DFT results

r2SCAN meta-GGA predicts that Fe2Ni3Au (P4/mmm) (on the lattice of Fe2Ni3Cu) has a N(E) within ~0.2 eV of E_F of 0.638 states/eV per atom, a spin polarisation of the electronic states near the Fermi level of -59.62 % and a highest spin moment of any atom of 2.912 Bohr magnetons. DFT (PBEsol) gives TaIr (Pnma) (remark: without LO-TO splitting) an ω_max(Γ) of 193 cm⁻¹. r²SCAN+SOC gives AgCu2Pt (I-4m2) a volume of 14 Å³/atom. DFT-LDA gives RhAlCu6 (P4/mmm) a calculated electronic band gap of 0.0 eV. rVV10 gives NaSnI3 (Cmc2_1) a formation energy per atom of -1.1 eV per atom. DFT (PBEsol) predicts that InGaSe3 (Cc) (remark: doubtful) has a static k value of 13. rev-vdW-DF2 predicts that CaAuMgSi2 (I-4m2) has a wavenumber of the lowest-lying optical phonon at the Brillouin zone centre (negative if imaginary) of 94.31 cm⁻¹. DFT (PBEsol) gives Rb2HSeI (P2_1/m) a v_t (polycrystal) of 1.167 km s⁻¹ and a Debye temperature from elastic constants of 117.6 K.